r2SCAN+D4 run on ZrNF (P4/nmm) finished: volumetric mass density = 5.67 g/cc, E_compound − E_competing phases = 98 meV atom⁻¹
r2SCAN run on orthorhombic B2CaRu2(111) surface (No. 70) finished: work function Φ = 3.09 eV
r2SCAN+rVV10 run on orthorhombic B4LaN5 (No. 31) finished: net spin moment = 0.00 μ_B/atom
r2SCAN+rVV10 run on hexagonal AcPtSn(0001) surface (No. 194) finished: work function Φ = 2.12 eV